First-principles data

* BaMgSiSe4 in P21/m: r2SCAN+rVV10 atomic volume 26.6 Å^3/atom
* NaSrCrO4 in P21/m: r2SCAN+U atomic volume 14.7 Å^3/atom